## Ba5V3Mn2O15 (space group P-3m1)
r2SCAN results
net spin moment: 0.4 Bohr magnetons per atom

## CrVS4 (space group P-6m2)
PBE+D3(BJ) results
net spin moment: 0.1 Bohr magnetons per atom

## Mo₃Ru₆Co (space group P3m1)
PBEsol results
net spin moment: 0.1 Bohr magnetons per atom

## Cs₂Rb₂Co₂O₅ (space group C2/c)
r2SCAN results
net spin moment: 0.0 Bohr magnetons per atom

## CoCu (space group P-6m2), +1.5% isotropic strain within the (10-10) plane
PBEsol results
net spin moment: 0.8 Bohr magnetons per atom

## PtNi₃ (space group Pmmm), +0.8% [010] uniaxial strain
WC results
net spin moment: 0.6 Bohr magnetons per atom
expt.: unstrained Ni0.75Pt0.25 (alloy): saturation moment per atom 0.44 μB

## NaTi₂V₆O₁₃ (space group P1)
PBE+U results
net spin moment: 0.4 Bohr magnetons per atom

## TaW₂ReSe₈ (space group Pmm2), under uniaxial strain of +1.6% in the [001] direction, other dimensions fixed
PBE+D3(BJ) results
net spin moment: 0.0 Bohr magnetons per atom

## CoFe₂O₄ (space group Fd-3m), +1.5% isotropic strain within the (001) plane
PBE+U results
net spin moment: 1.9 Bohr magnetons per atom
expt.: unstrained CoFe2O4 (inverse spinel, Fd-3m): saturation moment per atom 0.529 μB (extrapolated to 0 K)

## CaMnF2I2 (space group R-3m), on the lattice of CaHgF2I2
RPBE results
net spin moment: 0.8 Bohr magnetons per atom

## Tl₄FeF₇ (space group F-43m)
r2SCAN results
net spin moment: 0.4 Bohr magnetons per atom

## Eu₃STe₂ (space group P-3m1)
PBE+U results
net spin moment: 3.5 Bohr magnetons per atom